DFT results

| formula | space group | theory | result |
|---|---|---|---|
| Rb2NaFeO3 | Cmme | r²SCAN+U | hole effective mass along the a axis 27 m_0; mh* along c 27 m_0; effective mass of holes in the b direction 29 m_0 |
| Ta4OTe9I4 | C2/c | r²SCAN+rVV10 | hole effective mass mh* at 9° from the (001) normal 0.68 m_0; effective mass of holes in the b direction 4.5 m_0; hole effective mass at 9 degrees from the crystallographic a direction 6.8 m_0 |